cubic Sr2Ca6Rh (space group No. 225) by DFT (r2SCAN) => zz component of the Sr electric-field-gradient tensor in its principal axis system 0.00 ×10²¹ V/m², zz component of the Ca electric-field-gradient tensor in its principal axis system -1.97 ×10²¹ V/m², asymmetry parameter of the electric field gradient at Ca 0.00, magnitude of the Ca quadrupole coupling constant 1.94 MHz, highest-frequency Ca NQR line 0.416 MHz, zz component of the Rh electric-field-gradient tensor in its principal axis system 0.00 ×10²¹ V/m²
tetragonal Cs3Li2GaMo4O16 (space group No. 122) by DFT (r2SCAN) => magnitude of the Ga quadrupole coupling constant 4.13 MHz, highest-frequency Ga NQR line 2.06 MHz, zz component of the Mo electric-field-gradient tensor in its principal axis system 2.21 ×10²¹ V/m², asymmetry parameter of the electric field gradient at Mo 0.70, magnitude of the Mo quadrupole coupling constant 1.17 MHz, highest-frequency Mo NQR line 0.326 MHz
monoclinic La6GeS5 (space group No. 12) by r2SCAN+rVV10 => unscreened Drude ħω_p 4.31 eV, minimum unscreened plasma energy over polarizations 4.18 eV, lowest plasmon energy 11.95 eV, total solar absorptance of an opaque surface 54 %, VLT (10 nm film) 63 %, width of the energy range where the principal components of Re ε differ in sign 0.00 eV
spinel MnSc2Se4 by DFT (r2SCAN) => shear modulus μ 23.5 GPa, elastic modulus 63.0 GPa, ν 0.34, calculated density 4.45 g/cc, incompressibility K 64.4 GPa, universal elastic anisotropy (A_U) 0.54
trigonal Hf6In2N (space group No. 164) by DFT (r2SCAN) => plasma energy ħω_p 2.34 eV, rms band velocity at the Fermi level 2.60 ×10⁵ m/s, product of electrical resistivity ρ and carrier mean free path λ 26.3 ×10⁻¹⁶ Ω m², minimum plasma energy ħω_p 2.31 eV, highest plasma frequency ω_p in any direction 2.39 eV, product of resistivity and electron mean free path along the most favourable axis 25.8 ×10⁻¹⁶ Ω m²
ZnBeGe2N4 (space group I-4) by GW (G₀W₀@r2SCAN) => calculated smallest direct band-gap energy E_g,dir 4.13 eV, Z factor at the valence band edge 0.79, quasi-particle pole strength at the conduction band bottom 0.82, calculated E_g^SOC 4.13 eV, calculated lowest direct bandgap including spin-orbit interaction 4.13 eV
tetragonal Hf6RuZn (space group No. 139) by DFT (r2SCAN) => worst-axis resistivity scaling figure of merit ρ_0 × λ 22.0 ×10⁻¹⁶ Ω m²
tetragonal SnTe2 (space group No. 139) by r2SCAN+rVV10 => width of the energy range where the principal components of Re ε differ in sign 0.57 eV, interband ε_2 averaged over 800–2500 nm 17